Task: estimate the r²SCAN + T-matrix and Boltzmann transport result for interstitial As in 3C-SiC [F-43m] (charge +5, no free-carrier scattering, 1e20 defects/cm³, 300 K, relaxation-time approximation) (remark: this method missed its lab check on dopants that give free carriers; the defect's scattering is probably a little low; may not be converged in the phonon mesh).
Answer: phonon frequency (below which 50% of the heat is carried) 1.9 THz and phonon mean free path (below which 50% of the heat is carried) 4000 nm